Simulation summary

* GeClBr (C2/m): rVV10 (remark: doubtful: it relaxed to a cell whose proportions differ from the given one's by over 8%) lowest zone-center optical phonon frequency (negative if imaginary) 42.64 cm⁻¹
* IrSbP (P21/c), +1.5% biaxial strain in the (001) plane: DFT-PBEsol lowest zone-center optical phonon frequency (negative if imaginary) 96.04 cm⁻¹